First-principles data

Crystal, Space group, System, Theory, Surface energy per unit area [J/m^2]
barium indium phosphide Ba2In5P5, "Pnma, #62", "(1 0 0) surface, outermost layer Ba, subsurface Ba and P", r2SCAN+rVV10, 0.77
zinc chromium nitride ZnCrN2, "Pna21, #33", "(1 0 0) surface, outermost layer ZnCrN2, subsurface ZnCrN2", DFT (r2SCAN), 1.35
SnB2S4(1 0 0), "P21/c, #14", "outermost layer S, subsurface Sn", DFT (r2SCAN), 0.17
C9H9ClCuN5(0 1 1), "P-1, #2", "outermost layer H, subsurface H and CH", r2SCAN+rVV10, 0.13